First-principles data

amorphous SiO2 on an amorphous InGaZnO4 substrate, Zn atom (bonded to 4 O at 1.92 to 2.07 Å; 2.4 Å from the defect's centre; 6.1 Å into the amorphous InGaZnO4 from the other interface) at an O vacancy with added H (charge +3; 6.3 Å into the amorphous InGaZnO4 from the interface) in a stack by hybrid DFT (HSE06) (remark: one small model of the interface; includes a wider rearrangement of the stack; an unsure alignment; atoms move off their sites; the passivant doesn't stay bonded at the defect) → intrinsic-atomic-orbital (IAO) charge of Zn (ground state) 1.51 e
amorphous HfO2 on an amorphous In3GaZn2O8 substrate, Zn atom (bonded to 2 O at 1.96 to 2.06 Å and 1 Hf at 3.06 Å; 1.5 Å from the defect's centre; 1.0 Å into the amorphous In3GaZn2O8 from the interface) at an O vacancy (charge 0; 0.1 Å into the amorphous HfO2 from the interface) in a stack by hybrid DFT (HSE06) (remark: one small model of the interface) → intrinsic-atomic-orbital (IAO) charge of Zn (ground state) 1.04 e